compound; space group; case; functional; remark; ω_max(Γ) [cm⁻¹]
InGaAs2; P3m1; +0.8% biaxial strain in the (0001) plane; GFN1-xTB (tight binding); without LO-TO splitting; 251
CsCl-type RuSi; Pm-3m, no. 221; under biaxial strain of +3% in the (110) plane; PET-MAD-S 1.6 (machine-learned potential); without LO-TO splitting; 267
Si2 Sn1; I-4m2, no. 119; under biaxial strain of -0.8% in the (110) plane; GGA-PBEsol; without LO-TO splitting; 435
Pb2 S6 Sc1 Ta1; C2/m, no. 12; -; SevenNet-l3i5 (machine-learned potential); without LO-TO splitting; 404